Q: What does PBEsol on rescaled r2SCAN geometries give for cleavage through a sheet of Mo on Al sites in the (111) plane of Al (Fm-3m) (3.63 Mo per nm² or 1 per 4 primitive cells of the plane, neutral cell, cut between atomic planes 2.30 Å apart) (remark: not checked against measurements)?
A: The change in rigid work of separation per Mo atom relative to the pure crystal is 0.81 eV, the σ_max of the rigid traction–separation curve (estimated at the r²SCAN peak position) is 15.6 GPa and the relative change in cohesive strength vs. the pure crystal (estimated at the r2SCAN peak-stress separation) is 28.3 %.